Off-center O on Co's site in CoSi2 in Fm-3m was studied in r2SCAN (remark: not checked against measurements), where its ΔE_f relative to the most stable O site (Co-rich limit set by E_f = 0 for a native defect) equals 0.24 eV. A missing aluminum atom next to an interstitial oxygen atom in Al₃Ta intermetallic in I4/mmm, No. 139 (Al vacancy at Wyckoff 2b, D0_22 structure) was studied in r2SCAN (remark: not checked against measurements; probably only metastable against splitting into two defects), where its ΔE_f relative to the most stable O site (Al-rich limit set by E_f = 0 for a native defect) equals 3.59 eV, its ΔE_f relative to the most stable O site (Ta-rich limit set by E_f = 0 for a native defect) equals 0.72 eV and its formation energy relative to the most stable O site, at the midpoint of the chemical potential range equals 1.94 eV.